H–Si(100)(2×1) with one Si–H bond per dimer atom, band of the C-H stretch of CH2 bonded to two C (mixed with the antisymmetric C-H stretch of CH2 bonded to C and Si; one mode per cell) at the reacting site after the step Si-H* + Si(nPr)Cl3 → Si-Si(nPr)Cl2* + HCl, 1.2 nm² cell by rev-vdW-DF2 (remark: the product may have lower forms) → harmonic wavenumber 2948 cm⁻¹
clean Ru(0001), bis(ethylcyclopentadienyl)ruthenium adsorbed on a full inhibitor layer of HCOOH (bound by HCOOH → CHO2* + ½ H2; 7.6 per nm²), less one molecule per cell,, 1.57 nm² cell by transition-state theory on rev-vdW-DF2//r2SCAN+rVV10 (remark: not checked against measurements; with estimated vibrations) → Arrhenius activation energy of molecular desorption at 250 °C 0.63 eV, log10(k_des/s⁻¹) for molecular desorption at 150 °C 10.8, log10(k_des/s⁻¹) for molecular desorption at 250 °C 12.2
tetragonal (P42/nmc) Hf0.5Zr0.5O2 with Si on 6.25% of the cation sites, clamped to the polar phase's (001) plane at -3% biaxial strain, in its own lowest orientation, one quasi-random Hf15Zr15Si2O64 cell by r2SCAN (remark: not checked against measurements; the tetragonal cell is distorted, and is tetragonal only on average) → minimum pseudocubic lattice parameter 4.883 angstrom, second-longest pseudocubic lattice parameter 5.160 angstrom, largest of the three pseudocubic cell lengths 5.286 angstrom
the gas-phase dissociative ionization e⁻ + Ru(C2H4)(CO)2 → Ru(CO)2 + C2H4⁺ + 2 e⁻ by B2GP-PLYP-D3(BJ)//ωB97X-D3(BJ) (remark: not checked against measurements) → 0 K thermochemical limit for the reaction 11.93 eV
4H-SiC, interstitial cobalt (Co_i), net spin 1 μB at charge 0 and 0 μB at charge -1 by HISS (remark: one charge is never the lowest (negative U); such values missed their lab check) → free-to-bound emission linewidth at 0 K (electron capture in charge state 0) 0.38 eV, full width at half maximum of the emission band at 0 K for hole capture at charge -1 0.41 eV
(Zn, W) co-doped monoclinic ZrO2 (P21/c) with 3.12% Zn and 3.12% W on the cation sites, stress-free, one quasi-random Zr30ZnWO64 cell by r2SCAN+rVV10 (remark: not checked against measurements) → calculated VBM–CBM gap (counting any defect levels) 2.73 eV
MeNH2 adsorbed on β-Si3N4(0001) with 6.0 NH2 and 6.0 NH per nm², coverage 0.67 per nm², intact by RPA@PBEsol//r2SCAN+rVV10 (remark: not checked against measurements) → adsorption energy (negative if bound) -0.22 eV
amorphous In-Ga oxide (In:Ga = 2:1), O atom (bonded to 2 In and 2 Ga; 3.84 Å from the defect) at interstitial H (charge -1; as a hydroxyl; nearest metals Ga at 2.3 Å, In at 2.6 Å, Ga at 2.7 Å, In at 3.0 Å and Ga at 3.5 Å) by HSE06 on r2SCAN geometries (remark: such values missed their lab check; a learned potential made the glass; it may ionize in a larger cell; metals trap two of the electrons, and in HSE06 such forms are almost never as stable as charge +1; includes a lasting rearrangement of the glass) → ¹⁷O quadrupole coupling constant (C_Q) 1.10 MHz